diffusion of the pair of substitutional Mg and a vacancy on Si sites along the (112)[1-10] symmetric tilt grain boundary in C11b MoSi2 | r2SCAN (remark: not checked against measurements) | activation energy for migration along [1-10]: 2.22 eV | activation energy for migration along [11-1]: 3.24 eV | lowest-direction migration energy relative to bulk: 1.36 eV | migration barrier in the easiest direction minus the bulk's, plus the segregation energy: -0.96 eV
Mo2N (I41/amd), Os migration by the interstitial mechanism | optB86b-vdW on r2SCAN geometries (remark: not checked against measurements; the host's order may not be its lowest; the perfect host can distort, which makes this less sure; a lower, disordered structure isn't counted) | activation energy for migration in three dimensions: 1.10 eV | formation energy of the highest transition state for Os migration, referenced to bulk Os: 7.21 eV
zinc oxide, diffusion of interstitial iron, path: the lowest for long-range travel within one plane, charge +2 | r2SCAN (remark: not checked against measurements) | diffusion energy barrier: 0.30 eV
diffusion of the pair of substitutional Cu and a vacancy on Ti sites along the Σ5 (210)[001] symmetric tilt grain boundary in rock-salt TiN | PBEsol (remark: not checked against measurements) | activation energy for migration along [001]: 3.10 eV
diffusion of the Co self-interstitial along the coincidence interface of Si-terminated CoSi2(111) with N-terminated WC-type TaN(0001), matched at 7:12 surface cells, rotated by 10.9°, TaN strained by -2.2% and -2.2% | PBEsol (remark: the same calculation in r2SCAN missed its lab check; an idealized interface; not relaxed in its magnetic state; a lower structure may exist; the clean interface may be only metastable) | activation energy for migration along [-101]: 1.80 eV | activation energy for migration along [1-21]: 1.80 eV | lowest-direction migration energy relative to bulk: -0.78 eV | migration barrier in the easiest direction minus the bulk's, plus the segregation energy: -0.90 eV
Al3Sc (Pm-3m), Os migration by the vacancy mechanism, on Al's site, paired with a vacancy of Al | RPBE on r2SCAN geometries (remark: not checked against measurements; activation energies built on it missed their lab check) | activation energy for migration in three dimensions: 2.13 eV | energy of the highest solute–vacancy exchange transition state above the lowest-energy solute–vacancy pair: 2.13 eV
tantalum nitride (#189), diffusion of interstitial molybdenum | RPBE on r2SCAN geometries (remark: not checked against measurements; a lower path may be missing) | activation energy for migration within the (001) plane: 1.93 eV | upper bound on the migration barrier for three-dimensional diffusion: 2.13 eV
IrAl (#221), lanthanum diffusion by exchange with a vacancy, substitutional on the Al site, paired with V_Al | optB86b-vdW on r2SCAN geometries (remark: not checked against measurements; an upper bound; activation energies built on it missed their lab check) | activation energy for migration in three dimensions: 1.97 eV | energy of the highest solute–vacancy exchange transition state above the lowest-energy solute–vacancy pair: 0.35 eV
ruthenium monosilicide (#221), beryllium diffusion by exchange with a vacancy, substitutional on the Si site, paired with V_Si | optB86b-vdW on r2SCAN geometries (remark: not checked against measurements; activation energies built on it missed their lab check) | activation energy for migration in three dimensions: 1.88 eV | energy of the highest solute–vacancy exchange transition state above the lowest-energy solute–vacancy pair: 1.25 eV
niobium (#229), diffusion of interstitial beryllium | optB86b-vdW on r2SCAN geometries (remark: not checked against measurements; activation energies built on it missed their lab check) | activation energy for migration in three dimensions: 0.25 eV
platinum dialuminide (#225), potassium diffusion by exchange with a vacancy, substitutional on the Al site, paired with V_Al | optB86b-vdW on r2SCAN geometries (remark: not checked against measurements; activation energies built on it missed their lab check) | activation energy for migration in three dimensions: 1.55 eV
Ni2Si (Pnma), Ti migration by the vacancy mechanism, on Ni's site, paired with a vacancy of Ni, axes b < a < c | optB86b-vdW on r2SCAN geometries (remark: not checked against measurements; activation energies built on it missed their lab check) | Em along [010]: 1.64 eV | upper estimate of the hopping barrier for two-dimensional migration within the (100) plane: 1.81 eV | upper bound on the migration barrier for three-dimensional diffusion: 1.83 eV | energy of the highest solute–vacancy exchange transition state above the lowest-energy solute–vacancy pair: 1.18 eV
HfB2 (P6/mmm), Ni migration by the interstitial mechanism | HSE06 on r2SCAN geometries (remark: not checked against measurements; a hybrid on so coarse a k-mesh is unreliable in a metal) | activation energy for migration within the (001) plane: 2.00 eV
bixbyite yttrium oxide, vacancy-mediated zinc diffusion on the yttrium sublattice, path: the lowest for long-range travel, charge -4 | PBEsol (remark: the pair may not be bound; not checked against measurements) | diffusion energy barrier: 2.30 eV
hafnium (#194), titanium diffusion by exchange with a vacancy, substitutional on the Hf site, paired with V_Hf | RPBE on r2SCAN geometries (remark: not checked against measurements) | activation energy for migration in three dimensions: 0.92 eV | energy of the highest solute–vacancy exchange transition state above the lowest-energy solute–vacancy pair: 0.92 eV | vacancy–solute binding energy, positive for attraction: 0.01 eV
diffusion of the pair of substitutional Ni and a vacancy on Ti sites in bulk C54 TiSi2 | RPBE (remark: not checked against measurements) | energy barrier for migration: 3.74 eV
rhodium aluminide (#221), copper diffusion by exchange with a vacancy, substitutional on the Al site, paired with V_Al | RPBE on r2SCAN geometries (remark: not checked against measurements; activation energies built on it missed their lab check) | activation energy for migration in three dimensions: 2.13 eV | energy of the highest solute–vacancy exchange transition state above the lowest-energy solute–vacancy pair: 2.13 eV
WN (Pm-3m), Sb migration by the interstitial mechanism | optB86b-vdW on r2SCAN geometries (remark: not checked against measurements) | activation energy for migration in three dimensions: 4.53 eV | formation energy of the highest transition state for Sb migration, referenced to bulk Sb: 9.88 eV | E_int − E_min, with E_int for the true interstitial and E_min for the lowest-energy form, on a host site: 0.83 eV | activation energy for migration as a true interstitial, with no stop on a host atom's site: 3.70 eV
Ru2Al3 (#139), titanium diffusion by exchange with a vacancy, substitutional on the Ru site, paired with V_Ru | PBEsol on r2SCAN geometries (remark: not checked against measurements; a structure wasn't relaxed in its final electronic state; an upper bound; activation energies built on it missed their lab check) | activation energy for migration within the (001) plane: 3.12 eV | upper bound on the migration barrier for three-dimensional diffusion: 8.04 eV | energy of the highest solute–vacancy exchange transition state above the lowest-energy solute–vacancy pair: 1.82 eV
hafnium carbide (#225), diffusion of interstitial cobalt | HSE06 on r2SCAN geometries (remark: not checked against measurements; a hybrid on so coarse a k-mesh is unreliable in a metal) | activation energy for migration in three dimensions: 1.25 eV
iridium oxide (#136), chromium diffusion by exchange with a vacancy, substitutional on the Ir site, paired with V_Ir | optB86b-vdW on r2SCAN geometries (remark: not checked against measurements; activation energies built on it missed their lab check) | activation energy for migration in three dimensions: 4.22 eV | energy of the highest solute–vacancy exchange transition state above the lowest-energy solute–vacancy pair: 2.98 eV
ruthenium aluminide (#221), yttrium diffusion by exchange with a vacancy, substitutional on the Ru site, paired with V_Ru | r2SCAN (remark: not checked against measurements; an upper bound; activation energies built on it missed their lab check) | activation energy for migration in three dimensions: 2.18 eV | energy of the highest solute–vacancy exchange transition state above the lowest-energy solute–vacancy pair: 1.18 eV
diffusion of the pair of substitutional P and a vacancy on Si sites in bulk tetragonal WSi2 | RPBE (remark: the same calculation in r2SCAN missed its lab check) | energy barrier for migration: 0.89 eV
niobium carbide (#225), diffusion of interstitial beryllium | RPBE on r2SCAN geometries (remark: not checked against measurements; the ideal crystal is unstable in this method) | activation energy for migration in three dimensions: 2.09 eV | formation energy of the highest transition state for Be migration, referenced to bulk Be: 4.85 eV